La2Ni2Se (010) [Cmmm, No. 65] | r2SCAN meta-GGA (remark: on (010), next to La, Ni and Se) | DFT-r2SCAN reaction barrier for N2 dissociation from the adsorbed molecular precursor: 2.43 eV | dissociative adsorption barrier of gas-phase N2 (r2SCAN): 1.52 eV | adsorption energy ΔE_ads of N2 dissociated into neighboring fragments, calculated with r2SCAN: 1.06 eV | r2SCAN transition-state energy for N2 dissociation: 1.520 eV